Simulation summary

At the LAK level, a neutral Ta-site vacancy (VTa) (site 1 of 5) in TaC (P3m1, No. 156) (C-rich environment, 30 atoms per supercell) (remark: doubtful: it includes the strain energy of another functional's geometry) shows an energy of formation of 3.25 eV.